Task: estimate the DD-PBE0 on HSE06 geometries result for a Si-for-Ga substitution next to a Ga-site vacancy in monoclinic ZnGaInO4 (No. 10) (Ga and Zn ordered in rows, charge -1, spin 1/2, about C1 symmetry, nucleus: Zn with 4 O at 1.91 to 2.01 Å, 2.27 Å from the atom with the most spin) (remark: this charge is never the stable one; the isotropic part lacks core polarization).
Answer: ⁶⁷Zn Fermi contact parameter a -29.2 MHz and ⁶⁷Zn anisotropic hyperfine constant b (A∥ = a + 2b) 3.50 MHz

Q: What does RPBE give for Cl at the coincidence interface of Mo(110) with Ru(0001) (one solute atom per 1.05 nm², matched at 15:16 surface cells, rotated by 24.7°, Ru strained by 3% and 0.9%) (remark: not checked against measurements; an idealized interface, with no sites tried inside the Ru)?
A: The impurity segregation energy from substitutional solution in bulk molybdenum, energetically most favourable site (negative if bound) is -1.19 eV.

Task: estimate the DD-PBE0 on HSE06 geometries result for Cu on Ga's site in β-Ga2O3 (C2/m) (charge -1, spin 1/2, on the Ga site with 6 O at a mean 2.00 Å, about C1 symmetry, nucleus: O with 2 Ga at 1.80 to 1.89 Å and 1 Cu at 2.05 Å, 2.05 Å from the atom with the most spin).
Answer: isotropic ¹⁷O HFCC -17.7 MHz, anisotropic part b of the ¹⁷O hyperfine interaction (A∥ = a_iso + 2b) -5.93 MHz and local spin population from Voronoi analysis 0.028 electrons

Task: estimate the scalar-relativistic Hartree-Fock result for an isolated pair of neutral He and I atoms (lowest electronic state found, relative to the separate atoms) (remark: not checked against measurements).
Answer: V(r = 0.8 Å) 64.13 eV, V(r = 0.9 Å) 41.33 eV, V(r = 1 Å) 27.42 eV, V(r = 1.1 Å) 18.79 eV, V(r = 1.2 Å) 13.24 eV and V(r = 1.3 Å) 9.532 eV

Task: estimate the one-shot HSE06 on r2SCAN+rVV10 orbitals and geometries result for a free-standing (100) slab of antipolar orthorhombic (Pbca) HfO2 with 6 cation layers (indices for (a, b, c) = (10.0, 5.2, 5.0) Å, 3 H2O(ads) per 26 Å² on each side) (remark: this method missed its lab check; some molecules are loosely bound and turn easily; sensitive to the arrangement of H; the k-mesh can miss a band edge).
Answer: ionisation energy from the bulk band edge (mean of both faces) 8.66 eV

Task: estimate the a mean-field microkinetic model on rev-vdW-DF2 (worse than guessing on published processes) result for Ru thermal ALD on Ru(0001) with Ru(cymene)(chd) as precursor and O2 as co-reactant (doses: 10 Pa for 2 s then 100 Pa for 10 s, with 5 s purges, chd: 1,3-cyclohexadiene, cymene: p-cymene) (remark: this model missed its lab check; the model has no sink for the precursor's carbon, so any that stays limits growth; no sign that the precursor is stable; rests on which adsorbates are assumed to crowd each other; the precursor may go on decomposing, so the real window may end far lower; the film may be impure).
Answer: highest temperature of the ALD window, scanned from 50 to 400 °C 400 °C

Task: estimate the ωB97M-V//r2SCAN+rVV10 with a CCSD(T) cluster correction result for the etch step (*Si)2(*SiH)SiH + H2(g) → (*Si)2SiH2 + *SiH2 (H2 breaking the Si-Si dimer bond) on Si(100)-(2×1) passivated with one H per dimer atom (two per dimer) (in-plane supercell area: 1.18 nm2) (remark: not checked against measurements).
Answer: pre-reaction adsorption energy, negative for a bound state -0.05 eV and reaction energy from the separated reactants to the product -0.28 eV

Q: What does r2SCAN with HSE06 band edges give for a Pt-for-Cu substitution in cuprite Cu2O (remark: not converged with the cell's size; such peaks were too low in GaN)?
A: The vertical emission energy for radiative electron capture by the +1 state is 1.29 eV.

Task: estimate the r2SCAN meta-GGA result for H_i at the C-terminated core of the 30° Shockley partial of a basal-plane dislocation in hexagonal SiC (No. 186) (4H polytype, Burgers vector 1/3⟨1-100⟩, line along ⟨11-20⟩, glide plane (0001), core structure: glide set, with its core atoms paired along the line, one defect per 12.3 Å of line) (remark: this method missed its lab check in Si; the core shifts or is rebuilt, so it depends on the defects' spacing).
Answer: binding energy to the dislocation (positive = attractive) for a mid-gap Fermi level, charge state 0 at the core and +1 in the bulk 2.88 eV, Eb to the dislocation (q = 0, Eb > 0 attractive) 3.46 eV and Eb to the dislocation (q = -1, Eb > 0 attractive) 2.95 eV

Q: What does rev-vdW-DF2//r2SCAN+rVV10 give for the reaction AsH3(g) → AsH2* + H* (dissociative adsorption; AsH2 goes to the Si atom and H to the Ge atom) at two neighbouring rebonded atoms at a step's foot (bare Si and bare Ge) on stepped Si(001)-(2×1) with rebonded SB steps, H-terminated except at the reaction site (4.73 nm² simulation cell) (remark: not checked against measurements)?
A: The adsorption energy prior to reaction, negative for binding is -0.95 eV and the reaction energy relative to the separated reactants is -2.31 eV.

Q: What does a collision-limit estimate on ωB97M(2)//PBE0-D3(BJ) give for the gas-phase reaction SiMe(OH)3 → SiMe(OH)2 + OH (remark: not checked against measurements)?
A: The upper bound on log10(k∞/s⁻¹) at 200 °C is -44.4, the upper bound on log10(k∞/s⁻¹) at 300 °C is -33.5 and the upper bound on log10(k∞/s⁻¹) at 400 °C is -25.8.

Q: What does r2SCAN-D4//PBE0-D3(BJ) give for the gas-phase reaction GeEt4 → GeHEt3 + C2H4 (remark: not checked against measurements)?
A: The heat of reaction at 298 K (ΔH, negative if exothermic) is 119.9 kJ/mol.

Q: What does HSE06 hybrid DFT give for hafnium ad-atom on a single freestanding sheet of 2H-phase MoSe2 (remark: the same atoms are lower as another defect; such sites, shapes and spins missed their lab check)?
A: The nearest-neighbour Hf–Se distance in charge state +2 is 2.56 Å, the h_Hf above the outer atomic plane (q = +2) is 1.65 Å, the Bader charge of the Hf atom in charge state +2 is 1.44 e, the M_tot (spin only, q = +1) is 3 μ_B, the nearest-neighbour Hf–Se distance in charge state +1 is 2.63 Å and the h_Hf above the outer atomic plane (q = +1) is 1.78 Å.

Task: estimate the RPBE//rev-vdW-DF2 result for surface decomposition of MoOI4* to MoI4* + O* on the Si termination of tetragonal-phase MoSi2(112) (remark: an earlier saddle may be higher).
Answer: ETS − E(gas-phase reactant) -1.83 eV

Task: estimate the transition-state theory on PBE0-D3(BJ)//ωB97M-V result for the gas-phase reaction MoO(OiPr)4 → Mo(O)H(OiPr)3 + Me2CO (remark: not checked against measurements).
Answer: log10 of the high-pressure-limit rate constant in s⁻¹ at 200 °C -5.6, log10 of the high-pressure-limit rate constant in s⁻¹ at 300 °C -2.3 and log10 of the high-pressure-limit rate constant in s⁻¹ at 400 °C 0.1

Q: What does HSE06-D3(BJ)//r2SCAN+rVV10 give for the reaction 2 As (top layer) → As2(g) + a dimer vacancy (desorption of a group V dimer) at the two atoms of one dimer (bare As and bare As) on clean GaAs(001)-c(4×4)β, strained by −3.0% in its plane (dimer at the centre of its block, simulation cell of 1.20 nm²) (remark: not checked against measurements; for the first to leave a perfect terrace)?
A: The net reaction energy to the desorbed, separated products is 5.52 eV.

Task: estimate the binary-encounter-Bethe (BEB) theory on Hartree-Fock orbitals with an ωB97M-V threshold result for gaseous TiF3(NH2) (name: amidotrifluorotitanium) (remark: not checked against measurements; Hartree-Fock's electronic state may differ from DFT's).
Answer: electron-impact TICS at 100 eV 7.78 Å², electron-impact TICS at 200 eV 7.10 Å², electron-impact TICS at 500 eV 4.67 Å² and electron-impact TICS at 1000 eV 2.97 Å²

Task: estimate the B2GP-PLYP-D3(BJ)//ωB97X-D3(BJ) result for the gas-phase dissociative electron attachment e⁻ + InHFCl → InHF + Cl⁻ (remark: not checked against measurements).
Answer: thermodynamic threshold (T = 0 K) 0.34 eV

Task: estimate the DD-RSH-CAM result for a Cu-for-In substitution in cubic ordered In0.75Al0.25As (No. 215) (ordered alloy) (remark: a further charge may be stable; this method missed its lab check).
Answer: maximum stable charge state 0.00 e

Q: What does r2SCAN meta-GGA give for TiN (Fm-3m) (under a constant hydrostatic tension of 2 GPa, in tension along [100], other stresses relaxed, stress and strain counted from the hydrostatic state) (remark: past the first instability in r2SCAN)?
A: The volume change at 10% tensile strain is 6.8 %, the volume change at 12.5% tensile strain is 8.5 %, the volume change at 15% tensile strain is 10.2 % and the volume change at 17.5% tensile strain is 11.8 %.

Q: What does ωB97M(2)//PBE0-D3(BJ) give for the gas-phase reaction TeClI → TeCl + I (remark: spin-orbit coupling is treated only roughly)?
A: The BDE_298 is 156.0 kJ/mol.

Task: estimate the r2SCAN+rVV10 result for CF4/β-Si3N4(0001) with 6.0 NH2 and 6.0 NH per nm² (molecular adsorbate, areal density 0.67 nm⁻²).
Answer: surface distortion energy 0.00 eV, adsorbate contribution to the deformation energy 0.00 eV, interaction energy between the deformed adsorbate and the deformed surface -0.22 eV, adsorption energy contribution from nonlocal vdW correlation -0.15 eV, change in zero-point energy upon adsorption 0.01 eV and maximum adsorbate vibrational wavenumber (harmonic approximation) 1257 cm⁻¹

Q: What does r2SCAN meta-GGA give for an O atom (bonded to 1 In and 3 Zn; 3.01 Å from the defect) at interstitial H (charge -1; as H on metal; nearest metals Zn at 1.7 Å, Zn at 1.8 Å, In at 2.2 Å, Zn at 3.3 Å and Zn at 3.3 Å) in amorphous indium zinc oxide with an atomic In:Zn ratio of 1:1 (remark: such values missed their lab check; a learned potential made the glass; usually not the lowest form at this charge; includes a lasting rearrangement of the glass)?
A: The ¹⁷O QCC (C_Q) is 1.55 MHz and the EFG tensor asymmetry is 0.64.

Q: What does ωB97X-D3(BJ) give for gaseous HfCl3(NMe2)⁻ (doublet, anion of: trichloro(dimethylamido)hafnium)?
A: The central atom–ligand distance d(Hf–Cl) is 2.449 Å, the Hf–N interatomic distance is 2.039 Å, the smallest Cl–Hf–Cl bond angle is 97 degrees, the largest Cl–Hf–Cl bond angle is 140 degrees, the smallest ∠(Cl–Hf–N) is 97 degrees and the largest Cl–Hf–N bond angle is 136 degrees.